Within RPBE on r2SCAN+rVV10 geometries, one vanadium atom on an unsupported 1T-phase SnS2 monolayer with one sulfur vacancy on the upper side (remark: not checked against measurements; assumes that the spin changes freely) is found to have an out-of-plane migration barrier through the layer, starting at the deepest site of 2.78 eV.